GGA-PBEsol predicts that interstitial As in wurtzite GaN (space group P63mc) (charge +3) (remark: rough, as an atom is too loosely held to be harmonic) has an As–Ga stretching force constant for the 4th nearest Ga atom of 6.4 eV/Å².